First-principles data

Crystal; Space group; Case; Functional; Remark; Result
MgAlSi; Pnma; (110)-oriented single crystal, current direction [1-10], completely diffuse boundary scattering at the surfaces; r2SCAN + a Boltzmann size-effect model; "not checked against measurements; its bulk resistivity comes from a calculation that missed its lab check"; "line resistivity at 295 K (5 nm CD, aspect ratio 1) 109 micro-ohm cm; line resistivity at 295 K (10 nm CD, aspect ratio 1) 68.6 micro-ohm cm; line resistivity at 295 K (20 nm CD, aspect ratio 1) 47.9 micro-ohm cm"
CaPd5; P6/mmm; no grain boundaries, completely diffuse surface scattering, orientation average; RPBE + a Boltzmann size-effect model; "not checked against measurements; its bulk resistivity comes from a calculation that missed its lab check"; "line resistivity at 295 K (5 nm CD, aspect ratio 1) 44.0 micro-ohm cm; line resistivity at 295 K (10 nm CD, aspect ratio 1) 32.5 micro-ohm cm; line resistivity at 295 K (20 nm CD, aspect ratio 1) 26.8 micro-ohm cm; line resistivity at 295 K (50 nm CD, aspect ratio 1) 23.5 micro-ohm cm"
zirconium disilicide; Cmcm; monocrystalline with (100) top facet, current flow in the plane of that facet and normal to [001], zero surface specularity; r2SCAN + a Boltzmann size-effect model; "not checked against measurements; its bulk resistivity comes from a calculation that missed its lab check"; "line resistivity at 295 K (5 nm CD, aspect ratio 1) 121 micro-ohm cm; line resistivity at 295 K (10 nm CD, aspect ratio 1) 77.4 micro-ohm cm; line resistivity at 295 K (20 nm CD, aspect ratio 1) 55.0 micro-ohm cm"
Ti2AlN; P63/mmc; averaged over orientations, single crystal with fully diffuse surfaces; PBEsol + a Boltzmann size-effect model; "not checked against measurements; its bulk resistivity comes from a calculation that missed its lab check"; "line resistivity at 295 K (5 nm CD, aspect ratio 1) 46.7 micro-ohm cm; line resistivity at 295 K (10 nm CD, aspect ratio 1) 32.0 micro-ohm cm; line resistivity at 295 K (20 nm CD, aspect ratio 1) 24.7 micro-ohm cm; line resistivity at 295 K (50 nm CD, aspect ratio 1) 20.5 micro-ohm cm"
half-Heusler MgAuSn; F-43m; averaged over orientations, single crystal with fully diffuse surfaces; PBEsol + a Boltzmann size-effect model; "not checked against measurements; its bulk resistivity comes from a calculation that missed its lab check"; "line resistivity at 295 K (5 nm CD, aspect ratio 1) 30.6 micro-ohm cm; line resistivity at 295 K (10 nm CD, aspect ratio 1) 18.9 micro-ohm cm; line resistivity at 295 K (20 nm CD, aspect ratio 1) 12.9 micro-ohm cm; line resistivity at 295 K (50 nm CD, aspect ratio 1) 9.35 micro-ohm cm"
SrCu2Ga; R-3m; monocrystalline with (10-11) top facet, current flow in the plane of that facet and normal to [-12-10], zero surface specularity; r2SCAN + a Boltzmann size-effect model; "not checked against measurements; its bulk resistivity comes from a calculation that missed its lab check"; "line resistivity at 295 K (5 nm CD, aspect ratio 1) 221 micro-ohm cm; line resistivity at 295 K (10 nm CD, aspect ratio 1) 151 micro-ohm cm; line resistivity at 295 K (20 nm CD, aspect ratio 1) 114 micro-ohm cm"
lutetium monosilicide; Cmcm; (011)-oriented single crystal, current direction [100], completely diffuse boundary scattering at the surfaces; r2SCAN + a Boltzmann size-effect model; "not checked against measurements; its bulk resistivity comes from a calculation that missed its lab check"; "line resistivity at 295 K (5 nm CD, aspect ratio 1) 169 micro-ohm cm; line resistivity at 295 K (10 nm CD, aspect ratio 1) 109 micro-ohm cm; line resistivity at 295 K (20 nm CD, aspect ratio 1) 79.5 micro-ohm cm"
9R Li; R-3m; averaged over orientations, single crystal with fully diffuse surfaces; r2SCAN + a Boltzmann size-effect model; not checked against measurements; "line resistivity at 295 K (5 nm CD, aspect ratio 1) 28.5 micro-ohm cm; line resistivity at 295 K (10 nm CD, aspect ratio 1) 18.7 micro-ohm cm; line resistivity at 295 K (20 nm CD, aspect ratio 1) 13.7 micro-ohm cm; line resistivity at 295 K (50 nm CD, aspect ratio 1) 10.8 micro-ohm cm"
fluorite-type platinum dialuminide; -; no grain boundaries, completely diffuse surface scattering, orientation average; r2SCAN + SOC + a Boltzmann size-effect model; "not checked against measurements; its bulk resistivity comes from a calculation that missed its lab check"; "line resistivity at 295 K (5 nm CD, aspect ratio 1) 24.5 micro-ohm cm; line resistivity at 295 K (10 nm CD, aspect ratio 1) 16.0 micro-ohm cm; line resistivity at 295 K (20 nm CD, aspect ratio 1) 11.7 micro-ohm cm; line resistivity at 295 K (50 nm CD, aspect ratio 1) 9.13 micro-ohm cm"
ScRh3; Pm-3m; averaged over orientations, single crystal with fully diffuse surfaces; PBEsol + a Boltzmann size-effect model; "not checked against measurements; its bulk resistivity comes from a calculation that missed its lab check"; "line resistivity at 295 K (5 nm CD, aspect ratio 1) 28.3 micro-ohm cm; line resistivity at 295 K (10 nm CD, aspect ratio 1) 21.0 micro-ohm cm; line resistivity at 295 K (20 nm CD, aspect ratio 1) 17.3 micro-ohm cm; line resistivity at 295 K (50 nm CD, aspect ratio 1) 15.1 micro-ohm cm"
L10 PtCd; -; monocrystalline with (100) top facet, current flow in the plane of that facet and normal to [010], zero surface specularity; r2SCAN + a Boltzmann size-effect model; "not checked against measurements; its bulk resistivity comes from a calculation that missed its lab check"; "line resistivity at 295 K (5 nm CD, aspect ratio 1) 21.9 micro-ohm cm; line resistivity at 295 K (10 nm CD, aspect ratio 1) 12.3 micro-ohm cm; line resistivity at 295 K (20 nm CD, aspect ratio 1) 7.44 micro-ohm cm"
tetragonal tin monophosphide; -; monocrystalline with (001) top facet, current flow in the plane of that facet and normal to [100], zero surface specularity; r2SCAN + a Boltzmann size-effect model; "not checked against measurements; its bulk resistivity comes from a calculation that missed its lab check"; "line resistivity at 295 K (5 nm CD, aspect ratio 1) 23.6 micro-ohm cm; line resistivity at 295 K (10 nm CD, aspect ratio 1) 14.7 micro-ohm cm; line resistivity at 295 K (20 nm CD, aspect ratio 1) 10.2 micro-ohm cm"
YCo2B2; I4/mmm; no grain boundaries, completely diffuse surface scattering, orientation average; r2SCAN + a Boltzmann size-effect model; "not checked against measurements; its bulk resistivity comes from a calculation that missed its lab check"; "line resistivity at 295 K (5 nm CD, aspect ratio 1) 44.6 micro-ohm cm; line resistivity at 295 K (10 nm CD, aspect ratio 1) 28.3 micro-ohm cm; line resistivity at 295 K (20 nm CD, aspect ratio 1) 20.2 micro-ohm cm; line resistivity at 295 K (50 nm CD, aspect ratio 1) 15.5 micro-ohm cm"
NbRh; Pmma; monocrystalline with (100) top facet, current flow in the plane of that facet and normal to [010], zero surface specularity; PBEsol + a Boltzmann size-effect model; "not checked against measurements; its bulk resistivity comes from a calculation that missed its lab check; the lattice has imaginary phonons at 295 K in one or more functionals"; "line resistivity at 295 K (5 nm CD, aspect ratio 1) 36.3 micro-ohm cm; line resistivity at 295 K (10 nm CD, aspect ratio 1) 30.6 micro-ohm cm; line resistivity at 295 K (20 nm CD, aspect ratio 1) 28.0 micro-ohm cm"
Nb; Im-3m; averaged over orientations, single crystal with fully diffuse surfaces; RPBE + a Boltzmann size-effect model; "not checked against measurements; the phonons aren't converged"; "line resistivity at 295 K (5 nm CD, aspect ratio 1) 25.5 micro-ohm cm; line resistivity at 295 K (10 nm CD, aspect ratio 1) 21.4 micro-ohm cm; line resistivity at 295 K (20 nm CD, aspect ratio 1) 19.4 micro-ohm cm; line resistivity at 295 K (50 nm CD, aspect ratio 1) 18.3 micro-ohm cm"
C49 HfSi2; Cmcm; (100) top surface, current along [001], single crystal with fully diffuse surfaces; r2SCAN + a Boltzmann size-effect model; "not checked against measurements; its bulk resistivity comes from a calculation that missed its lab check"; "line resistivity at 295 K (5 nm CD, aspect ratio 1) 39.9 micro-ohm cm; line resistivity at 295 K (10 nm CD, aspect ratio 1) 25.9 micro-ohm cm; line resistivity at 295 K (20 nm CD, aspect ratio 1) 18.6 micro-ohm cm"
Ta3B2; P4/mbm; no grain boundaries, completely diffuse surface scattering, orientation average; RPBE + a Boltzmann size-effect model; "not checked against measurements; its bulk resistivity comes from a calculation that missed its lab check"; "line resistivity at 295 K (5 nm CD, aspect ratio 1) 42.0 micro-ohm cm; line resistivity at 295 K (10 nm CD, aspect ratio 1) 26.2 micro-ohm cm; line resistivity at 295 K (20 nm CD, aspect ratio 1) 18.0 micro-ohm cm; line resistivity at 295 K (50 nm CD, aspect ratio 1) 13.2 micro-ohm cm"
Al5Mo; R-3c; (10-11)-oriented single crystal, current direction [-12-10], completely diffuse boundary scattering at the surfaces; r2SCAN + a Boltzmann size-effect model; "not checked against measurements; its bulk resistivity comes from a calculation that missed its lab check"; "line resistivity at 295 K (5 nm CD, aspect ratio 1) 69.2 micro-ohm cm; line resistivity at 295 K (10 nm CD, aspect ratio 1) 44.8 micro-ohm cm; line resistivity at 295 K (20 nm CD, aspect ratio 1) 32.3 micro-ohm cm"
LuCd2; P6/mmm; (11-20)-oriented single crystal, current direction [0001], completely diffuse boundary scattering at the surfaces; PBEsol + a Boltzmann size-effect model; "not checked against measurements; its bulk resistivity comes from a calculation that missed its lab check; the phonons aren't converged; the lattice has imaginary phonons at 295 K in one or more functionals"; "line resistivity at 295 K (5 nm CD, aspect ratio 1) 21.6 micro-ohm cm; line resistivity at 295 K (10 nm CD, aspect ratio 1) 17.2 micro-ohm cm; line resistivity at 295 K (20 nm CD, aspect ratio 1) 15.1 micro-ohm cm"
Cu; Fm-3m; (111) top surface, current along [10-1], single crystal with fully diffuse surfaces; r2SCAN + a Boltzmann size-effect model; not checked against measurements; "line resistivity at 295 K (5 nm CD, aspect ratio 1) 10.9 micro-ohm cm; line resistivity at 295 K (10 nm CD, aspect ratio 1) 6.54 micro-ohm cm; line resistivity at 295 K (20 nm CD, aspect ratio 1) 4.23 micro-ohm cm"
full-Heusler ScNi2In; -; monocrystalline with (001) top facet, current flow in the plane of that facet and normal to [110], zero surface specularity; r2SCAN + a Boltzmann size-effect model; "not checked against measurements; its bulk resistivity comes from a calculation that missed its lab check"; "line resistivity at 295 K (5 nm CD, aspect ratio 1) 35.7 micro-ohm cm; line resistivity at 295 K (10 nm CD, aspect ratio 1) 24.6 micro-ohm cm; line resistivity at 295 K (20 nm CD, aspect ratio 1) 19.3 micro-ohm cm"
dihafnium silicide; I4/mcm; no grain boundaries, completely diffuse surface scattering, orientation average; PBEsol + a Boltzmann size-effect model; "not checked against measurements; its bulk resistivity comes from a calculation that missed its lab check"; "line resistivity at 295 K (5 nm CD, aspect ratio 1) 74.6 micro-ohm cm; line resistivity at 295 K (10 nm CD, aspect ratio 1) 50.3 micro-ohm cm; line resistivity at 295 K (20 nm CD, aspect ratio 1) 37.9 micro-ohm cm; line resistivity at 295 K (50 nm CD, aspect ratio 1) 30.6 micro-ohm cm"
LuRu; Pm-3m; monocrystalline with (111) top facet, current flow in the plane of that facet and normal to [10-1], zero surface specularity; r2SCAN + a Boltzmann size-effect model; "not checked against measurements; its bulk resistivity comes from a calculation that missed its lab check"; "line resistivity at 295 K (5 nm CD, aspect ratio 1) 23.2 micro-ohm cm; line resistivity at 295 K (10 nm CD, aspect ratio 1) 14.9 micro-ohm cm; line resistivity at 295 K (20 nm CD, aspect ratio 1) 10.8 micro-ohm cm"
LuIr3B2; P6/mmm; (10-10)-oriented single crystal, current direction [0001], completely diffuse boundary scattering at the surfaces; RPBE + a Boltzmann size-effect model; "not checked against measurements; its bulk resistivity comes from a calculation that missed its lab check; the phonons aren't converged; the lattice has imaginary phonons at 295 K in one or more functionals"; "line resistivity at 295 K (5 nm CD, aspect ratio 1) 35.9 micro-ohm cm; line resistivity at 295 K (10 nm CD, aspect ratio 1) 32.2 micro-ohm cm; line resistivity at 295 K (20 nm CD, aspect ratio 1) 30.4 micro-ohm cm"
C14 Laves phase LuOs2; -; no grain boundaries, completely diffuse surface scattering, orientation average; PBEsol + a Boltzmann size-effect model; "not checked against measurements; its bulk resistivity comes from a calculation that missed its lab check; the mean free path is too short for Boltzmann transport to be reliable"; "line resistivity at 295 K (5 nm CD, aspect ratio 1) 98.9 micro-ohm cm; line resistivity at 295 K (10 nm CD, aspect ratio 1) 85.8 micro-ohm cm; line resistivity at 295 K (20 nm CD, aspect ratio 1) 79.6 micro-ohm cm; line resistivity at 295 K (50 nm CD, aspect ratio 1) 76.1 micro-ohm cm"
CaAg; Cmcm; no grain boundaries, completely diffuse surface scattering, orientation average; RPBE + a Boltzmann size-effect model; "not checked against measurements; its bulk resistivity comes from a calculation that missed its lab check"; "line resistivity at 295 K (5 nm CD, aspect ratio 1) 43.7 micro-ohm cm; line resistivity at 295 K (10 nm CD, aspect ratio 1) 27.4 micro-ohm cm; line resistivity at 295 K (20 nm CD, aspect ratio 1) 19.0 micro-ohm cm; line resistivity at 295 K (50 nm CD, aspect ratio 1) 13.9 micro-ohm cm"
LiPtGa2; Fm-3m; (111)-oriented single crystal, current direction [10-1], completely diffuse boundary scattering at the surfaces; r2SCAN + a Boltzmann size-effect model; "not checked against measurements; its bulk resistivity comes from a calculation that missed its lab check"; "line resistivity at 295 K (5 nm CD, aspect ratio 1) 34.3 micro-ohm cm; line resistivity at 295 K (10 nm CD, aspect ratio 1) 22.1 micro-ohm cm; line resistivity at 295 K (20 nm CD, aspect ratio 1) 16.0 micro-ohm cm"
LiIr; P-6m2; (10-11) top surface, current along [-12-10], single crystal with fully diffuse surfaces; r2SCAN + a Boltzmann size-effect model; "not checked against measurements; its bulk resistivity comes from a calculation that missed its lab check"; "line resistivity at 295 K (5 nm CD, aspect ratio 1) 11.7 micro-ohm cm; line resistivity at 295 K (10 nm CD, aspect ratio 1) 9.39 micro-ohm cm; line resistivity at 295 K (20 nm CD, aspect ratio 1) 7.98 micro-ohm cm"
BaAg5; P6/mmm; (10-10) top surface, current in that plane and perpendicular to [0001], single crystal with fully diffuse surfaces; r2SCAN + a Boltzmann size-effect model; "not checked against measurements; its bulk resistivity comes from a calculation that missed its lab check"; "line resistivity at 295 K (5 nm CD, aspect ratio 1) 77.4 micro-ohm cm; line resistivity at 295 K (10 nm CD, aspect ratio 1) 58.3 micro-ohm cm; line resistivity at 295 K (20 nm CD, aspect ratio 1) 47.9 micro-ohm cm"
δ-Pd2Al3; P-3m1; no grain boundaries, completely diffuse surface scattering, orientation average; r2SCAN + a Boltzmann size-effect model; "not checked against measurements; its bulk resistivity comes from a calculation that missed its lab check"; "line resistivity at 295 K (5 nm CD, aspect ratio 1) 36.8 micro-ohm cm; line resistivity at 295 K (10 nm CD, aspect ratio 1) 21.7 micro-ohm cm; line resistivity at 295 K (20 nm CD, aspect ratio 1) 13.9 micro-ohm cm; line resistivity at 295 K (50 nm CD, aspect ratio 1) 9.20 micro-ohm cm"
beta1-Cu3Al; Fm-3m; (110) top surface, current in that plane and perpendicular to [1-10], single crystal with fully diffuse surfaces; r2SCAN + a Boltzmann size-effect model; "not checked against measurements; its bulk resistivity comes from a calculation that missed its lab check; the phonons aren't converged; the lattice has imaginary phonons at 295 K in one or more functionals"; "line resistivity at 295 K (5 nm CD, aspect ratio 1) 15.6 micro-ohm cm; line resistivity at 295 K (10 nm CD, aspect ratio 1) 10.1 micro-ohm cm; line resistivity at 295 K (20 nm CD, aspect ratio 1) 7.22 micro-ohm cm"
L12 ZrIr3; Pm-3m; (111) top surface, current along [10-1], single crystal with fully diffuse surfaces; r2SCAN + a Boltzmann size-effect model; "not checked against measurements; its bulk resistivity comes from a calculation that missed its lab check"; "line resistivity at 295 K (5 nm CD, aspect ratio 1) 26.4 micro-ohm cm; line resistivity at 295 K (10 nm CD, aspect ratio 1) 17.9 micro-ohm cm; line resistivity at 295 K (20 nm CD, aspect ratio 1) 13.5 micro-ohm cm"